monoclinic Au$_4$HfSc (C2/m)
functional: r²SCAN
a-axis lattice constant: 9.400 Å
cell parameter along the b axis: 3.562 Å
length of lattice vector c: 7.077 Å
density: 15.30 g/cm3
⟨d$_{NN}$⟩: 2.879 Å
conventional-cell β: 112.1 °